Simulation summary

* MgO in Fm-3m, cubic, under uniaxial tension along [100], all other stress components relaxed: r²SCAN (remark: past the first instability in r2SCAN) Mg-O bond length (most elongated bond of this type) under a tensile strain of 12.5% 2.360 Å, Mg-O bond length (most elongated bond of this type) under a tensile strain of 15% 2.412 Å, Mg-O bond length (most elongated bond of this type) under a tensile strain of 17.5% 2.465 Å, Mg-O bond length (most elongated bond of this type) under a tensile strain of 20% 2.517 Å, Mg-O bond length (most elongated bond of this type) under a tensile strain of 22.5% 2.570 Å